Computed values

| Crystal | Symmetry | Case | Method | Remark | Result | lab value |
|---|---|---|---|---|---|---|
| Al4BSbAs4 | Imm2 | - | DFT-PBEsol | - | formation enthalpy -0.22 eV/atom | - |
| CdZnS2 (11-20) | R3m, no. 160 | film thickness 5.9 Å | DFT-PBE | - | computed minimum vertical band gap 2.037 eV | - |
| IrTe2 (010) | C2/m, no. 12 | film thickness 4.0 Å | DFT (r2SCAN) | doubtful: it includes the strain energy of another functional's geometry | surface energy 0.80 J/m² | - |
| Ta5VC6 | C2/m | (100) surface, 19.8 Å film | PET-MAD-S 1.6 (machine-learned potential) | - | surface energy 1.28 J/m² | - |
| Be5O4S | R3m, no. 160 | arsenic-on-sulfur substitution, on 1 of 4 sublattice sites | DFT-PBEsol | - | cell length a 2.828 Å; lattice constant c 35.54 Å; average bond length at the dopant site (4 nearest neighbors) 2.081 Å; per-atom volume change ΔV/V0 0.273 % | - |
| zinc-blende AlN | - | - | DFT-PBE | - | bulk elastic modulus 194 GPa | AlN (hexagonal, P63mc): bulk modulus 207.9 GPa |
| InPb | I-4m2 | - | DFT-PBEsol | - | cell length a 5.969 Å; lattice constant c 3.226 Å; crystal density 9.304 g/cm^3; mean NN distance 3.092 Å; average distance between Pb and its 6 nearest neighbours 3.136 Å | - |
| monoclinic Cu2GeS3 | - | - | DFT-PBE | - | separation of the closest pair of atoms 2.249 Å | - |